{"compound": "HgCd3Se3Te", "space_group": "P3m1", "method": "r2SCAN", "crystallographic density D_x [g/cc]": 6.140, "average nearest-neighbor distance [angstrom]": 2.686, "lattice parameter along the a axis [angstrom]": 4.420, "unit cell dimension c [angstrom]": 14.42, "average nearest-neighbor distance at the 4-coordinate Cd site [angstrom]": 2.691}
{"compound": "Ti2ZrRh", "space_group": "P4/mmm", "method": "LDA", "density of states N(E) averaged over approximately E_F ± 0.2 eV [states/eV per atom]": 1.119, "Fermi velocity averaged over the Fermi surface [10⁵ m/s]": 2.750}
{"compound": "Ta2NbMoP4", "space_group": "Pmm2", "method": "MACE-MPA-0 (machine-learned potential)", "bulk modulus K [GPa]": 195}
{"compound": "FeCoNi2", "space_group": "P4/mmm", "system": "ε_biax = -1% in the (001) plane", "method": "PBEsol", "volume [Å³ per atom]": 10.5}